Simulation summary

formula & system & functional & remark & trap level E_t(0/-2) referenced to E_V of orthorhombic Hf0.5Zr0.5O2 [eV] \\
\hline
O vacancy with 2 Al in place of Zr and Hf beside it near the interface of orthorhombic Hf0.5Zr0.5O2(100) on amorphous SiO2 & 0.7 Å into the orthorhombic Hf0.5Zr0.5O2 from interface 1 & HSE06 & one site in one model; includes a wider rearrangement of the stack; this method missed its lab check & 5.36 \\